HSE06 gives La2ZnO4 (#139) a volume per atom of 14.6 Å^3/atom.
r2SCAN gives SrEuPt2Ge6 (#38) a compression modulus of 92 GPa.
PBEsol gives zinc-blende cadmium(II) oxide a mean κ_lat (T = 300 K) of 15.45 W/(m K) and an isotopically pure lattice thermal conductivity κ_pure at 300 K, averaged over x, y and z of 16.03 W/(m K).
r2SCAN predicts that LaCa4Mg (#123) (lattice parameters set to SrCa4Mg values) has an average nearest-neighbour interatomic distance of 3.726 Å and a mean bond length between the La site and its 12 nearest neighbours of 3.985 Å.
AM05 gives CrB-type nickel monoboride a density of electronic states g(E) within roughly 0.2 eV on either side of the Fermi level of 0.290 states/eV per atom and a Fermi-surface average of vF of 4.429 10⁵ m/s.
PET-MAD-S 1.6 (machine-learned potential) predicts that TiMoCu (#129) has a lowest ω_opt(Γ) (< 0 if imaginary) of 103.6 cm^-1.
GW (G₀W₀@PBE) predicts that LaAuSO2 (#4) has a theoretical lowest direct bandgap of 2.783 eV.
HSE06 predicts that MgCd2S3 (#164) has a theoretical Eg of 1.91 eV.
SCAN+rVV10 gives rutile TiO2 (P42/mnm) (+5.4% shear strain between [110] and [001]) an E(ε) − E(0) of 11.98 meV per atom and a stress in shear of 6.689 GPa.
r2SCAN predicts that Li2AgBiI6 (#146) has a theoretical lowest direct bandgap of 2.928 eV.
PET-MAD-S 1.6 (machine-learned potential) gives Zn2HgSe2Te (#8) ([100], [010] shear strain component = +2.25%) (remark: without LO-TO splitting) a maximum zone-center phonon frequency (no LO-TO splitting) of 211 cm^-1.
PBEsol predicts that ScAlN2 (P4/mmm) has a lowest ω_opt(Γ) (< 0 if imaginary) of 183.2 cm^-1.
HSE06 predicts that HfAuIn (#216) ((001) biaxial strain, ε = +2%) has a theoretical Eg of 0.46 eV.
r2SCAN predicts that ScIn2AlN4 (#166) ((0001) biaxial strain, ε = +1.2%) has a volume per atom of 11.5 Å^3/atom.
PBEsol predicts that ordered LiCl0.5Br0.5 (#115) has a volume per atom of 22.2 Å^3/atom.
PET-MAD-S 1.6 (machine-learned potential) gives KNa2Au3P2 (#166) a compression modulus of 33 GPa.
PET-MAD-S 1.6 (machine-learned potential) gives SrGeF (#166) (remark: without LO-TO splitting) a maximum zone-center phonon frequency (no LO-TO splitting) of 285 cm^-1.
MACE-MPA-0 (machine-learned potential) predicts that TiRuO3 (#148) (remark: doubtful: it relaxed to a cell whose proportions differ from the given one's by over 8%) has a volume per atom of 10.7 Å^3/atom.
r2SCAN+D3(BJ)+SOC predicts that Bi2O2S (Pnnm) has a theoretical Eg of 0.91 eV.
r2SCAN+D3(BJ)-ATM gives CsKSb2SSe3 (#1) ((001) biaxial strain, ε = -0.75%) a theoretical Eg of 1.82 eV.
PET-OMAD-S (machine-learned potential) gives BaAu (#194) (remark: without LO-TO splitting) a maximum zone-center phonon frequency (no LO-TO splitting) of 148 cm^-1.
Experiment gives Bi2O2Se (I4/mmm) at ambient pressure a Young's modulus of 59.9 GPa. PBEsol predicts that bismuth oxyselenide (#139) (at 5 gigapascals) has a G_VRH of 47.18 GPa, an isotropic Young's modulus in the Voigt–Reuss–Hill (VRH) scheme of 124.1 GPa, a C11 of 191.5 GPa, a C12 of 102.9 GPa and a C13 of 67.75 GPa.
HISS predicts that La2Ir3Ga (#166) has a density of electronic states g(E) within roughly 0.2 eV on either side of the Fermi level of 0.283 states/eV per atom.
LAK predicts that K2PbZnF6 (Fm-3m) has a theoretical lowest direct bandgap of 5.141 eV.